Simulation summary

bare Ru(0001) slab, surface Ru atom (bonded to 9 Ru, and to S of the adsorbate; 0.1 Å above the adsorbate-free surface's top heavy atom; one of 2 alike) beside intact adsorbed MeSH, 0.99 nm⁻² coverage | r2SCAN on r2SCAN+rVV10 geometries (remark: at best metastable, as a reacted form is lower) | Bader charge of Ru (ground state) 0.01 e | Bader charge of Ru (with the core hole, counting its charge) -0.27 e